{"formula": "ferroelectric orthorhombic HfO2", "case": "defect pair of an Y substitutional on Hf and an Y substitutional on Hf, charge -1, spin 1/2, about C1 symmetry, nucleus: O with 3 Hf at 2.05 to 2.28 Å, 2.37 Å from the atom with the most spin", "xc": "HSE06", "remark": "this charge is never the stable one; the electron may be partly the host's own", "¹⁷O Fermi contact term [MHz]": -36.8, "electron–nuclear dipolar coupling constant T for ¹⁷O (A∥ = A_iso + 2T) [MHz]": -41.7, "CQ(¹⁷O) [MHz]": -4.06, "asymmetry of the EFG tensor": 0.52, "integrated spin magnetization in the atom's Voronoi volume [electrons]": 0.251, "integrated s spin density inside the atomic PAW sphere [electrons]": 0.006}
{"formula": "low quartz (SiO2)", "case": "defect pair of a Ge substitutional on Si and interstitial K, charge 0, spin 1/2, about C1 symmetry, nucleus: O with 1 Si at 1.59 Å and 1 Ge at 1.84 Å, 1.84 Å from the atom with the most spin", "xc": "DD-PBE0 on HSE06 geometries", "remark": "this charge is never the stable one", "¹⁷O Fermi contact term [MHz]": -142, "electron–nuclear dipolar coupling constant T for ¹⁷O (A∥ = A_iso + 2T) [MHz]": -27.7, "CQ(¹⁷O) [MHz]": -4.35, "integrated spin magnetization in the atom's Voronoi volume [electrons]": 0.168}
{"formula": "monoclinic ZrO2", "case": "defect pair of a Hf substitutional on Zr and a Mg substitutional on Zr, charge -1, spin 1/2, about C1 symmetry, nucleus: O with 3 Zr at 2.03 to 2.18 Å, 2.87 Å from the atom with the most spin", "xc": "r2SCAN on HSE06 geometries", "remark": "this charge is never the stable one; in a test radical the isotropic part was over 25% off the all-electron value", "¹⁷O Fermi contact term [MHz]": -6.89, "electron–nuclear dipolar coupling constant T for ¹⁷O (A∥ = A_iso + 2T) [MHz]": -6.82}
{"formula": "hexagonal La2O3", "sg": "P-3m1", "case": "Ni on La's site, charge +1, spin 2, about Cs symmetry, nucleus: O with 1 Ni at 1.86 Å and 3 La at 2.52 to 2.67 Å, 1.86 Å from the atom with the most spin, mean of 2 alike", "xc": "HSE06", "remark": "a lower, rearranged state exists", "¹⁷O Fermi contact term [MHz]": -13.4, "electron–nuclear dipolar coupling constant T for ¹⁷O (A∥ = A_iso + 2T) [MHz]": 3.95, "CQ(¹⁷O) [MHz]": -3.45, "asymmetry of the EFG tensor": 0.49, "integrated spin magnetization in the atom's Voronoi volume [electrons]": 0.274, "integrated s spin density inside the atomic PAW sphere [electrons]": 0.008}
{"formula": "alpha-Al2O3", "case": "defect pair of a Si substitutional on Al and a Zn substitutional on Al, charge -1, spin 1/2, about C1 symmetry, nucleus: O with 3 Al at 1.80 to 1.92 Å, 2.32 Å from the atom with the most spin", "xc": "HSE06", "remark": "this charge is never the stable one", "¹⁷O Fermi contact term [MHz]": -95.1, "electron–nuclear dipolar coupling constant T for ¹⁷O (A∥ = A_iso + 2T) [MHz]": -11.2, "CQ(¹⁷O) [MHz]": 2.61, "asymmetry of the EFG tensor": 0.70, "integrated spin magnetization in the atom's Voronoi volume [electrons]": 0.082, "integrated s spin density inside the atomic PAW sphere [electrons]": 0.010}
{"formula": "β-Ga2O3", "case": "defect pair of a Be substitutional on Ga and a Hf substitutional on Ga, charge +1, spin 1/2, on the Ga site with 4 O at a mean 1.84 Å and the Ga site with 6 O at a mean 2.00 Å, about C1 symmetry, nucleus: O with 1 Be at 1.60 Å and 2 Ga at 1.83 to 1.94 Å, 2.66 Å from the atom with the most spin", "xc": "HSE06", "¹⁷O Fermi contact term [MHz]": -3.26, "electron–nuclear dipolar coupling constant T for ¹⁷O (A∥ = A_iso + 2T) [MHz]": -4.39, "CQ(¹⁷O) [MHz]": 5.56, "asymmetry of the EFG tensor": 0.43, "integrated spin magnetization in the atom's Voronoi volume [electrons]": 0.023, "integrated s spin density inside the atomic PAW sphere [electrons]": 0.001}
{"formula": "ordered Hf0.5Zr0.5O2", "sg": "Pc", "case": "defect pair of a La substitutional on Hf and a Ta substitutional on Hf, polar orthorhombic phase, Hf and Zr in alternate (001) planes, charge -1, spin 1/2, about C1 symmetry, nucleus: O with 1 Hf at 2.12 Å, 2 Zr at 2.15 to 2.23 Å and 1 Ta at 2.23 Å, 2.23 Å from the atom with the most spin", "xc": "r2SCAN on HSE06 geometries", "remark": "in a test radical the isotropic part was over 25% off the all-electron value", "¹⁷O Fermi contact term [MHz]": -2.96, "electron–nuclear dipolar coupling constant T for ¹⁷O (A∥ = A_iso + 2T) [MHz]": -3.12}
{"formula": "MgO", "case": "defect pair of an Al substitutional on Mg and a vacancy on the Mg sublattice, charge +1, spin 1, about C2v symmetry, nucleus: O with 5 Mg at 2.14 to 2.23 Å, with the most spin, mean of 2 alike", "xc": "DD-PBE0 on HSE06 geometries", "¹⁷O Fermi contact term [MHz]": -26.3, "electron–nuclear dipolar coupling constant T for ¹⁷O (A∥ = A_iso + 2T) [MHz]": -62.9, "CQ(¹⁷O) [MHz]": -16.0, "integrated spin magnetization in the atom's Voronoi volume [electrons]": 0.856}
{"formula": "InGaZnO4", "sg": "P2/m", "case": "Mg on Zn's site next to W on In's site, Ga and Zn ordered in rows, charge +2, spin 1/2, on the In site with 6 O at a mean 2.19 Å, about C1 symmetry, nucleus: O with 1 W at 2.01 Å, 1 Zn at 2.06 Å and 2 In at 2.22 to 2.24 Å, 2.01 Å from the atom with the most spin, the higher in isotropic coupling's size of 2 such", "xc": "PBEsol on HSE06 geometries", "remark": "sensitive to the k-mesh", "¹⁷O Fermi contact term [MHz]": -10.5, "electron–nuclear dipolar coupling constant T for ¹⁷O (A∥ = A_iso + 2T) [MHz]": -4.01, "CQ(¹⁷O) [MHz]": -0.57, "integrated spin magnetization in the atom's Voronoi volume [electrons]": 0.040}
{"formula": "hafnon (HfSiO4)", "case": "defect pair of a La substitutional on Hf and interstitial H, charge +2, spin 1, about C1 symmetry, nucleus: O with 1 Si at 1.65 Å and 1 Hf at 2.09 Å, with the most spin", "xc": "DD-PBE0 on HSE06 geometries", "remark": "the defect's images may have set the spin's place", "¹⁷O Fermi contact term [MHz]": -29.9, "electron–nuclear dipolar coupling constant T for ¹⁷O (A∥ = A_iso + 2T) [MHz]": -46.3, "CQ(¹⁷O) [MHz]": -9.40, "integrated spin magnetization in the atom's Voronoi volume [electrons]": 0.565}
{"formula": "wurtzite ZnO", "sg": "P63mc", "case": "Ir on Zn's site, charge +2, spin 1/2, about Cs symmetry, nucleus: O with 4 Zn at 1.93 to 1.98 Å, 4.87 Å from the atom with the most spin, mean of 2 alike", "xc": "HSE06", "remark": "sensitive to the k-mesh", "¹⁷O Fermi contact term [MHz]": -1.40, "electron–nuclear dipolar coupling constant T for ¹⁷O (A∥ = A_iso + 2T) [MHz]": -0.49, "CQ(¹⁷O) [MHz]": -0.46, "asymmetry of the EFG tensor": 0.28, "integrated spin magnetization in the atom's Voronoi volume [electrons]": 0.002, "integrated p spin density inside the atomic PAW sphere [electrons]": 0.002}
{"formula": "tetragonal GeO2", "case": "defect pair of an Al substitutional on Ge and an Al substitutional on Ge, charge -1, spin 1/2, about Cs symmetry, nucleus: O with 2 Ge at 1.85 to 1.88 Å and 1 Al at 1.88 Å, 2.65 Å from the atom with the most spin, mean of 2 alike", "xc": "HSE06", "¹⁷O Fermi contact term [MHz]": -3.10, "electron–nuclear dipolar coupling constant T for ¹⁷O (A∥ = A_iso + 2T) [MHz]": -4.40, "CQ(¹⁷O) [MHz]": 6.34, "asymmetry of the EFG tensor": 0.73, "integrated spin magnetization in the atom's Voronoi volume [electrons]": 0.022, "integrated s spin density inside the atomic PAW sphere [electrons]": 0.001}
{"formula": "tetragonal SrTiO3", "sg": "I4/mcm", "case": "W on Ti's site, charge +1, spin 1/2, about C1 symmetry, nucleus: O with 1 W at 1.94 Å, 1 Ti at 2.03 Å and 2 Sr at 2.73 to 2.77 Å, 1.94 Å from the atom with the most spin", "xc": "DD-PBE0 on HSE06 geometries", "remark": "some of the distortion may be the host's own", "¹⁷O Fermi contact term [MHz]": 1.40, "electron–nuclear dipolar coupling constant T for ¹⁷O (A∥ = A_iso + 2T) [MHz]": -4.05, "CQ(¹⁷O) [MHz]": -1.53, "integrated spin magnetization in the atom's Voronoi volume [electrons]": 0.035}
{"formula": "C-type Y2O3", "case": "defect pair of an Al substitutional on Y and interstitial H, charge +2, spin 1/2, on the Y site with 6 O at a mean 2.28 Å, about C1 symmetry, nucleus: O with 1 Al at 1.82 Å and 3 Y at 2.38 to 2.60 Å, 2.93 Å from the atom with the most spin", "xc": "DD-PBE0 on HSE06 geometries", "¹⁷O Fermi contact term [MHz]": -4.85, "electron–nuclear dipolar coupling constant T for ¹⁷O (A∥ = A_iso + 2T) [MHz]": -6.26, "CQ(¹⁷O) [MHz]": -2.52, "integrated spin magnetization in the atom's Voronoi volume [electrons]": 0.034}